Calculated properties

A15 Ta3Au, Au 4f XPS peak, reference: gold, in space group 225 | DFT (r2SCAN) | electron binding energy with the Fermi level taken as zero: 85.18 eV | shift in binding energy: 1.18 eV | initial-state core-level shift: 1.58 eV | final-state contribution to the CLS: -0.40 eV